Calculated properties

According to r2SCAN meta-GGA, YAgSi (space group P-62m, no. 189) has a formation energy from the elements of -0.6 eV/atom.
According to r2SCAN+U, Na₂SrUBr₈ (space group P2/m, no. 10) has a me* of 14.00 m_0.
At the r2SCAN+U level, Fe₃₈O₃₉ (space group P-1, no. 2) shows an average volume per atom of 10 Å3/atom.
According to r2SCAN meta-GGA, Ni₆GaB₂ (space group Immm, no. 71) has an intraband plasma frequency of 2.61 eV, a vF,rms of 2.54 ×10⁵ m/s, a bulk resistivity × electron mean free path of 19.8 ×10⁻¹⁶ Ω m², a smallest intraband plasma frequency of 2.25 eV, a maximum plasma frequency of 2.79 eV and a product of resistivity and electron mean free path along the most favourable axis of 17.5 ×10⁻¹⁶ Ω m².
At the r2SCAN meta-GGA level, Sr₂YPt₄Zn₃ (space group P-4m2, no. 115) shows an optical absorption per unit volume of a small spherical particle in water between 400 and 700 nm of 23 μm²/μm³ and an optical absorption per unit volume of a small spherical particle in water between 700 and 1350 nm of 6.0 μm²/μm³.
At the r2SCAN+U level, Cu[B(OH)₄]Cl (space group P4/n, no. 85) shows an O 2p electron count per atom (filled states) of 5.0, a mean energy of the filled oxygen 2p states measured from the valence band edge of -4.17 eV, a Cl 3p electron count per atom (filled states) of 5.7 and a mean energy of the filled chlorine 3p states measured from the valence band edge of -1.06 eV.
At the r2SCAN meta-GGA level, BaNiRhZn (space group R3m) shows an ε″ (interband, 3 eV) of 11 and an ε″ (interband, 5 eV) of 3.1.
According to r2SCAN meta-GGA, LaVNiP2 (space group I-4m2) has a CIELAB lightness of 74, an a* coordinate in CIELAB color space of 3, a b* value of 2 and a colour coordinate C* (CIELAB) of 4.
At the r2SCAN meta-GGA level, PdHfF₆ (space group Fm-3m, no. 225) shows a fractional change in magnetic moment per fractional change in volume of 0.01 and a bulk modulus −V(∂P/∂V) of 83.3 GPa.
At the r2SCAN+rVV10 level, La6CSe5 (space group C2/m) shows a formation energy from the elements of -2.0 eV/atom.
According to r2SCAN meta-GGA, MnFe₅ (space group Cmmm, no. 65) has an ε″ (interband, 0.5 eV) of 52, an ε″ (interband, 0.75 eV) of 38, an ε″ (interband, 1 eV) of 21, an ε″ (interband, 1.25 eV) of 16, an ε″ (interband, 1.5 eV) of 14 and an ε″ (interband, 2 eV) of 15.
According to r2SCAN+rVV10, C₂₂H₁₀Cl₆ (space group P-1, no. 2) has a closest C–H contact distance of 1.08 Å, a nearest-neighbour C–C distance of 1.36 Å and a closest C–Cl contact distance of 1.71 Å.
At the r2SCAN meta-GGA level, LiBiPt2O4 (space group P4/nmm) shows a Bi quadrupolar coupling magnitude of 398 MHz, a highest ν_NQR(Bi) of 66.3 MHz, a zz component of the O electric-field-gradient tensor in its principal axis system of -8.59 ×10²¹ V/m², a (Vxx − Vyy)/Vzz at the O site of 0.71, an O quadrupolar coupling magnitude of 5.32 MHz and a highest ν_NQR(O) of 1.48 MHz.
At the r2SCAN+U level, Mg3NiO4 (space group Cmmm) shows an average nickel spin moment with its induced spin polarisation included of 2 μ_B.
According to r2SCAN meta-GGA, Mg₆ZrSn (space group Amm2, no. 38) has a magnitude of ms(Zr) with SOC of 0.47 μ_B.
At the r2SCAN meta-GGA level, Sc2PdZn16 (space group R3m) shows an optical absorption per unit volume of a small spherical particle in water between 400 and 700 nm of 12 μm²/μm³ and an optical absorption per unit volume of a small spherical particle in water between 700 and 1350 nm of 5.1 μm²/μm³.
According to r2SCAN meta-GGA, Y₅Co₂Au (space group I4/mcm, no. 140) has a magnitude of ms(Co) with SOC of 1.21 μ_B.
At the r2SCAN meta-GGA level, Sr₂AuN (space group Cmcm, no. 63) shows a shear modulus of 24.9 GPa, an E-modulus of 64.5 GPa, a Poisson's ratio σ of 0.29, a density ρ of 6.83 g/cm^3, a bulk modulus −V(∂P/∂V) of 51.6 GPa and a Ranganathan–Ostoja-Starzewski anisotropy index of 0.25.
At the r2SCAN meta-GGA level, Rb3Np(PO4)2 (space group C2/m) shows a mn* at 12° to the bc-plane normal of 13 m_0, an electron effective mass me* along the b direction of 15 m_0 and an effective electron mass at 12° to the c direction of 26 m_0.
At the r2SCAN+rVV10 level, BiCuPdTe₃ (space group P2₁2₁2₁, no. 19) shows an effective mass of electrons along the crystallographic c axis of 0.29 m_0, an electron effective mass along a of 0.36 m_0 and an electron effective mass me* along the b direction of 0.48 m_0.
According to r2SCAN meta-GGA, Ru₃Ir₅ (space group I-4m2, no. 119) has an intraband plasma frequency of 8.53 eV, a vF,rms of 6.83 ×10⁵ m/s, a bulk resistivity × electron mean free path of 4.94 ×10⁻¹⁶ Ω m², a smallest intraband plasma frequency of 7.97 eV, a maximum plasma frequency of 8.80 eV and a product of resistivity and electron mean free path along the most favourable axis of 4.60 ×10⁻¹⁶ Ω m².
According to r2SCAN meta-GGA, Sc6Pd5Cu (space group Immm) has a Sc 3d electron count per atom (filled states) of 1.8, a normalized first moment of the occupied Sc 3d projected density of states about EF of -2.35 eV, a Pd 4d electron count per atom (filled states) of 9.3, a normalized first moment of the occupied Pd 4d projected density of states about EF of -3.73 eV, a Cu 3d electron count per atom (filled states) of 9.7 and a normalized first moment of the occupied Cu 3d projected density of states about EF of -3.29 eV.
At the r2SCAN+rVV10 level, Rb₂MnSc₂Se₆ (space group C2/m, no. 12) shows a net magnetic moment μ of 0.3 μB per atom.
According to r2SCAN+U+rVV10, Li₂Fe₂Cl₇ (space group C2/m, no. 12) has an energy above the convex hull of 139 meV/atom and a density ρ of 1.92 g/cm^3.
According to r2SCAN shifted to the HSE06 gap, RbK₂LaF₆ (space group R3, no. 146) has a long-wavelength refractive index of 1.40, a high-frequency dielectric constant of 1.97, a refractive index at 589 nm of 1.41, a Δn(λ → ∞) of 0.002, a birefringence (λ = 589 nm) of 0.003 and an Abbe value of 86.
According to HSE06 hybrid DFT, Na₂Ag₂US₄ (space group C2/m, no. 12) has a calculated minimum direct band gap of 2.39 eV.
At the r2SCAN meta-GGA level, Pd₂Si₃ (space group P6₃/mmc, no. 194) shows a zz component of the Pd electric-field-gradient tensor in its principal axis system of -1.52 ×10²¹ V/m², a (Vxx − Vyy)/Vzz at the Pd site of 0.00, a Pd quadrupolar coupling magnitude of 24.2 MHz and a highest ν_NQR(Pd) of 7.27 MHz.
At the r2SCAN meta-GGA level, Cs2AmO2F4 (space group C2/m) shows an electron effective mass mn* (density of states) of 14 m_0, a NC (300 K) of 1.4e+21 per cm³, an energy distance to the next-lowest conduction band with the same spin orientation of 0.40 eV, an energy of the opposite-spin conduction band minimum above the CBM of 0.91 eV, a valence-band hole effective mass of 22 m_0 and a valence-band density-of-states effective mass of 12 m_0.
At the r2SCAN meta-GGA level, Ag₄AlSn (space group P4/mmm, no. 123) shows a ρ × λ (worst axis) of 22.4 ×10⁻¹⁶ Ω m².
According to r2SCAN+rVV10, Hg3Te2Se (space group Imm2) has a Hg 5d electron count per atom (filled states) of 10, a normalized first moment of the occupied Hg 5d projected density of states about EF of -7.02 eV, a Te 5s electron count per atom (filled states) of 1.9, a normalized first moment of the occupied Te 5s projected density of states about EF of -11.35 eV, a Te 5p electron count per atom (filled states) of 4.8 and a normalized first moment of the occupied Te 5p projected density of states about EF of -2.46 eV.
According to r2SCAN meta-GGA, Ni₁₉Si₁₂ (space group C2, no. 5) has a ρ × λ (worst axis) of 20.9 ×10⁻¹⁶ Ω m².
At the r2SCAN+rVV10 level, CsNa₂InBr₆ (space group R3, no. 146) shows a mn* parallel to the (001) plane of 0.70 m_0 and an effective mass of electrons along the crystallographic c axis of 1.2 m_0.